Calculated properties

When Pt substituting for Al (site 2 of 2) in CaAl2O4 (space group P21/m) (12.5% Pt) is calculated with EV93, the M_tot per cell is 0.999 Bohr magnetons and the largest local magnetic moment (spin contribution) is 0.593 Bohr magnetons. We ran r2SCAN+rVV10 on Ge3Sb2SeTe5 (space group No. 1) and found that its lattice parameter a is 4.154 Å, its lattice parameter b is 4.156 Å and its length of lattice vector c is 21.27 Å. When a neutral O vacancy (2-fold site) in Sb3O4Cl (space group No. 13) (supercell size: 32 atoms) is calculated with TASK, the theoretical widest gap in the density of states around E_F is 2.868 eV and the theoretical energy of the lowest unoccupied state relative to the highest occupied state is 2.868 eV. We ran HSE06 on a neutral Ir vacancy (site 2 of 2) in Ti6Ir7Al16 (space group No. 225) (supercell size: 29 atoms) and found that its DOS within ~0.4 eV of E_F is 0.331 states/eV per atom.